Q: What does DD-RSH-CAM give for K on Sc's site in cubic Sc2O3 (space group Ia-3) (on the 8a site with 6 O neighbours at a mean 2.12 Å)?
A: The distance from the K atom to its nearest neighbour, O (charge +2) is 2.43 Å, the displacement of the K atom from the lattice site (charge +2) is 0.02 Å, the distance from the K atom to its nearest neighbour, O (charge +1) is 2.45 Å, the displacement of the K atom from the lattice site (charge +1) is 0.02 Å, the distance from the K atom to its nearest neighbour, O (charge 0) is 2.44 Å and the displacement of the K atom from the lattice site (charge 0) is 0.03 Å.

Q: What does LAK on r2SCAN geometries give for an O atom (bonded to 4 In; 2.90 Å from the defect) at an O vacancy (charge +2; the missing O was bonded to 2 In and 1 Ga; nearest metals Ga at 2.1 Å, In at 2.2 Å, In at 2.3 Å, In at 3.1 Å and Zn at 3.4 Å) in amorphous In-Ga-Zn-O (In:Ga:Zn = 3:1:1) (remark: such values missed their lab check; a learned potential made the glass)?
A: The quadrupole coupling C_Q of ¹⁷O is -1.50 MHz.

Q: What does r2SCAN ΔSCF on r2SCAN+rVV10 geometries give for an N atom (in a molecule with no bond to the surface; bonded to 2 H and N; accepting an H bond from O) of intact adsorbed tBuNHNH2 on hydroxylated α-cristobalite SiO2(101) (single silanols, 4.9 OH/nm²) (areal coverage of 0.61 per square nanometer) (remark: its lab check passed, but had no case like this)?
A: The core-level N 1s binding energy (from the vacuum level of the adsorbate-free surface, calibrated to one measured line) is 406.18 eV.

Task: estimate the RPBE//r2SCAN+rVV10 result for the reaction Mg (adatom) + Ga (top layer) → Mg (top layer) + Ga (adatom) (an adatom's exchange into the top layer) on clean GaSb(110) (1.58 nm² cell) (remark: not checked against measurements).
Answer: activation barrier (largest rise from a minimum to a saddle) 0.63 eV and reverse barrier (largest rise from a minimum to a saddle) 0.45 eV

Task: estimate the r2SCAN+rVV10 on r2SCAN geometries result for the recoil ejection of HfCl4 from the surface of rearranged form of bare monoclinic HfO2(001), then modified (O replaced by 2 Cl: 5.7 per nm²) (kick along the outward normal to the group HfCl4 as a whole with ligands that it shared with its neighbours, which has 1 Hf-O and 2 Cl-Hf bonds to the surface and whose Hf lies 1.98 Å below the highest atom, 1.06 nm² cell at 0 K) (remark: not checked against measurements).
Answer: frozen-atom removal energy (to take neutral HfCl4 far away with every atom frozen) 4.81 eV

Q: What does LAK on r2SCAN geometries give for an In atom (bonded to 5 O; 3.30 Å from the defect) at an O vacancy (charge +2; the missing O was bonded to 2 In, 1 Ga and 1 Zn; nearest metals Ga at 2.1 Å, Zn at 2.4 Å, In at 2.4 Å, In at 2.7 Å and Ga at 3.0 Å) in amorphous In-Ga-Zn oxide (In:Ga:Zn = 2:1:2) (remark: such values missed their lab check, which had only other elements; a learned potential made the glass; includes a lasting rearrangement of the glass)?
A: The quadrupole coupling C_Q of ¹¹⁵In is 161 MHz.

Task: estimate the r2SCAN result for an O atom (bonded to 2 Ga and 2 Zn; to 1 Ga and 2 Zn without the defect; 2.75 Å from the defect) at interstitial H (charge -1; as H on metal; nearest metals Ga at 1.6 Å, Zn at 1.8 Å, Ga at 3.0 Å, Ga at 3.1 Å and Ga at 3.2 Å) in amorphous Ga-Zn oxide (Ga:Zn = 2:1) (remark: not checked against measurements; a learned potential made the glass; usually not the lowest form at this charge; includes a lasting rearrangement of the glass; without the cell's charged background, about 0.2 eV higher per unit of positive charge; with the core hole its sign may differ).
Answer: initial-state O 1s binding-energy shift (relative to its element's mean in the defect-free film) -0.59 eV and initial-state O 1s binding-energy shift (relative to the same atom without the defect) -0.11 eV

Task: estimate the HSE06 on r2SCAN geometries result for an O atom (bonded to 2 In and 1 Ga; to 2 In and 2 Ga without the defect; 3.67 Å from the defect) at interstitial H (charge +1; as a hydroxyl; nearest metals Ga at 2.3 Å, Zn at 2.5 Å, Ga at 2.7 Å, In at 2.7 Å and Ga at 3.0 Å) in amorphous In-Ga-Zn oxide (In:Ga:Zn = 3:2:1) (remark: such values missed their lab check; a learned potential made the glass).
Answer: quadrupole coupling C_Q of ¹⁷O 4.47 MHz

Q: What does HSE06 on r2SCAN+rVV10 geometries give for rs-CaO (16-f.u. supercell, 2 Ca replaced with Zn) (one quasi-random cell, stress-free, space group Fmm2) (remark: not checked against measurements)?
A: The computed band gap is 5.3 eV.

Task: estimate the LDA result for Ga/Gd co-substituted wurtzite AlN with cation-site fractions of 4.17% Ga and 4.17% Gd (zero external stress, random alloy modelled by one Al44Ga2Gd2N48 SQS).
Answer: longitudinal sound speed along c at open circuit 9.97 km/s

Task: estimate the PBE0-D3(BJ) result for the gas-phase reaction Pt(CH3)3Cp → Pt(CH3)2 + cyclo[CH(CH3)CHCHCHCH] (remark: the same calculation in ωB97M-V missed its lab check on main-group barriers).
Answer: activation entropy at 298 K and 1 bar (one step) -14 J/(mol K)

Task: estimate the r2SCAN+rVV10 result for the reaction B-N + HBr → B-Br + H-N of one molecule with one B-N bond in amorphous SiBCN with 8% H (modelled as Si28B24N54C8H10) (lowest found in a search over such bonds) (remark: this method missed its lab check on reaction energies; the glass is a bond-switching model; this glass's gap and easiest reactions may be those of defects; the attacked bond doesn't fully break).
Answer: reaction energy (from the free gas and the empty glass, negative if favourable) -1.95 eV

Task: estimate the LAK with a full core hole on r2SCAN geometries result for an O atom (neighbours Ga at 1.86 Å (which has 4 O), Ga at 2.09 Å (6 O), In at 2.19 Å (6 O), In at 2.40 Å (6 O)) in amorphous In-Ga-O with In:Ga = 3:1 (no defects, quench no. 6, restructured to lower energy, spectral broadening 1 eV, energy calibration based on the experimental peak position of ZnO) (remark: such values missed their lab check; a learned potential made the glass).
Answer: onset of the O K-edge absorption (where the cross-section reaches 0.25 Mb) 531.86 eV, centroid of the O K-edge absorption (over 528 to 548 eV) 538.62 eV, peak energy of the O K-edge absorption (1st of 6 peaks) 533.4 eV, peak energy of the O K-edge absorption (2nd of 6 peaks) 535.1 eV, peak energy of the O K-edge absorption (3rd of 6 peaks) 537.1 eV and peak energy of the O K-edge absorption (4th of 6 peaks) 539.3 eV

Q: What does PBEsol on HSE06 geometries give for a nearest-neighbor C_O–C_O pair in ZrHfO4 (space group Pc) (polar orthorhombic phase, Hf and Zr in alternate (001) planes, charge +1, spin 1/2, on the O site with 2 Hf and 2 Zr at a mean 2.19 Å and the O site with 2 Hf and 2 Zr at a mean 2.19 Å, about C1 symmetry, nucleus: Hf with 7 O at 2.05 to 2.26 Å, 4.72 Å from the atom with the most spin) (remark: this charge is never the stable one)?
A: The net spin on the atom (in its Voronoi cell) is 0.005 electrons.

Q: What does r2SCAN+rVV10//rev-vdW-DF2 give for the reaction Ir(cod)(Cp)* → Ir(cod)* + (Cp)* on Ir(111) precovered with 1.2 (Cp) per nm² (1.61 nm² cell, cod: 1,5-cyclooctadiene) (remark: the same calculation in rev-vdW-DF2 missed its lab check on clean surfaces' barriers; DFT didn't follow the whole path; it binds differently on the clean surface; the clean surface's value is doubtful)?
A: The energy of the transition state less that on the clean surface, both relative to the gas is 0.31 eV.

Q: What does HSE06 give for a nearest-neighbor V_Be–V_Be pair in wurtzite BeO (charge-state-specific ground-state geometry) (remark: not checked against measurements)?
A: The lowest principal value of the elastic dipole (positive if it expands the crystal) (charge 0) is 1.4 eV, the middle principal value of the elastic dipole (positive if it expands the crystal) (charge 0) is 7.8 eV and the highest principal value of the elastic dipole (positive if it expands the crystal) (charge 0) is 12.2 eV.

Q: What does rev-vdW-DF2 give for the reaction Ti(CH3)2Cp2* → Ti(CH3)Cp2* + CH3* on Si-terminated C54-TiSi2(111) precovered with 13.2 H per nm² (surface cell area 1.82 nm²) (remark: this method missed its lab check on clean surfaces' barriers; the surface itself rearranges; the layer rearranges into a lower form than its reference; the layer has a lower arrangement that the search missed; counts from the reactant's rearranged layer; the top may be too high, as its layer is in a higher form than the reactant's; the search may have missed a lower arrangement of the layer; may include a further rebuilding of the surface; only an estimate, as no saddle converged)?
A: The activation barrier from the adsorbed reactant is 0.85 eV.

Task: estimate the HSE06 result for Tc replacing Zn in ZnO (charge +1, spin 2, about Cs symmetry, nucleus: Zn with 4 O at 1.93 to 2.03 Å, 2.99 Å from the atom with the most spin, mean of 2 alike) (remark: the isotropic part lacks core polarization).
Answer: isotropic ⁶⁷Zn hyperfine coupling a 3.65 MHz and axial ⁶⁷Zn hyperfine coupling b (A∥ = a + 2b) 0.14 MHz

Task: estimate the RPBE//r2SCAN+rVV10 result for the ligand transfer F* + AlH(CH3)2 → H* + AlF(CH3)2, which hands H to a top Al atom (originally bonded to 4 F and 2 O) on amorphous AlOF (1.39 nm² cell) (remark: not checked against measurements; one site of one small amorphous model; the starting site has a lower form).
Answer: energy of the most strongly bound state found (relative to the separated reactants) -1.06 eV

Q: What does r2SCAN+rVV10//rev-vdW-DF2 give for the elementary step SiHCl3* → SiCl3* + H* on CoSi2(111) (Si termination) with CH2CHCH2 pre-adsorbed at 6.3 per nm² (surface cell area 1.12 nm²) (remark: the same calculation in rev-vdW-DF2 missed its lab check on clean surfaces' barriers; the surface itself rearranges; the barrier may be too high, as the path starts above the reactants' lowest state; the layer rearranges into a higher form than its reference, and a lower one may exist; the search may have missed a lower arrangement of the layer; the barrier may be too low, as DFT didn't follow the whole path)?
A: The activation barrier from the adsorbed reactant is 2.32 eV.

Task: estimate the r2SCAN result for Hf_Si near the o-Hf0.5Zr0.5O2(100)/a-SiO2 interface (2.1 Å into the amorphous SiO2 from interface 2, at a site bonded to 4 O, Fermi level at the VBM of orthorhombic Hf0.5Zr0.5O2, against hcp Hf and Si) (remark: one site in one model; includes a wider rearrangement of the stack; its depth differs with its charge; not checked against measurements).
Answer: formation energy (charge +2) -2.90 eV

Q: What does rev-vdW-DF2 give for PF3 adsorbed on the (100) facet of NiAl with Al as the terminating layer (remark: this method missed its lab check on binding energies)?
A: The harmonic free energy of adsorption at 10 Pa (200 °C) is -1.13 eV, the harmonic free energy of adsorption at 10 Pa (300 °C) is -0.89 eV and the harmonic free energy of adsorption at 10 Pa (400 °C) is -0.65 eV.

Q: What does HSE06 ΔSCF on r2SCAN+rVV10 geometries give for a Ga atom (in CH3Ga; bonded to C, and to 4 O of the surface) of the adsorbed product of the step O-H* + O-GaMe2* → (O)2GaMe* + CH4 (earlier: GaMe3 binds at O-H and loses Me as CH4) on hydroxylated rutile SnO2(110) with surface densities of 4.7 terminal and 4.7 bridging OH per nm² (areal coverage of 0.78 per square nanometer) (remark: its lab check passed, but had no case like this; its calibration, in a metal, may not carry over; the product may have lower forms)?
A: The core-level Ga 2p3/2 binding energy (from the vacuum level of the adsorbate-free surface, calibrated to one measured line) is 1123.25 eV.

Q: What does PBE0-D4//rev-vdW-DF2 give for solid Sn(tBu)2(OAc)2 (molecular crystal, sp. gr. P21/c, Z(primitive) = 4) (remark: the same calculation in rev-vdW-DF2 missed its lab check on differences between like compounds; melting and decomposition are ignored; this method overstates metal-organics' vapor pressures, on average over tenfold)?
A: The log10 of the vapor pressure in Pa (25 °C) is 1.3, the log10 of the vapor pressure in Pa (50 °C) is 2.5, the log10 of the vapor pressure in Pa (100 °C) is 4.5, the log10 of the vapor pressure in Pa (150 °C) is 5.9 and the sublimation temperature at a vapor pressure of 1 Torr is 315 K.